DFT results

Calculations on the Re–vacancy pair (Va_{Ni}–Re_{Ni}) in fcc nickel (at the lowest point of the migration energy curve) with RPBE yield a local moment on the solute of 0.1 μB and a change in the total moment from the defect of -2.9 μB.